1. clean Ru(0001) compared with amorphous Al₂O₃ with an OH density of 7.2 nm⁻², initial uptake of tricarbonyl(trimethylenemethane)ruthenium after the inhibitor 3-hexyne (100 Pa; a layer with a one-molecule gap in each cell wherever it stays), at 10 Pa precursor: transition-state theory on optB88-vdW//r2SCAN+rVV10 (no better than guessing on published processes) (remark: r2SCAN+rVV10 missed its lab check on sticking probabilities; first steps on ideal surfaces, not a film's selectivity; one patch of a glass that a learned potential made; the limits are for a further step that takes 1 s or no time; the slab has a lower form; this approach missed its lab check on selectivity; uptake on Ru(0001) is rough) lower bound on log10(r_uptake on Ru(0001) / r_uptake on Al₂O₃) at 150 °C -8.5, lower bound on log10(r_uptake on Ru(0001) / r_uptake on Al₂O₃) at 250 °C -6.8, lower bound on log10(r_uptake on Ru(0001) / r_uptake on Al₂O₃) at 350 °C -5.6, upper limit of log10(R_Ru(0001)/R_Al₂O₃) for uptake at 150 °C -5.2, upper limit of log10(R_Ru(0001)/R_Al₂O₃) for uptake at 250 °C -4.1, upper limit of log10(R_Ru(0001)/R_Al₂O₃) for uptake at 350 °C -2.4